| crystal | space group | method | remark | alloy formation enthalpy from the P42/mnm parent compounds BeSe and BeTe [meV atom⁻¹] |
|---|---|---|---|---|
| Be2TeSe | Cmmm | WC | doubtful: it includes the strain energy of another functional's geometry | 18.87 |